First-principles data

| formula | space group | theory | formation enthalpy [eV per atom] |
|---|---|---|---|
| Ta2Mo5 | I4/mmm | SevenNet-l3i5 (machine-learned potential) | -0.16 |
| BiIn4 | P-3m1 | DFT-r2SCAN | 0.06 |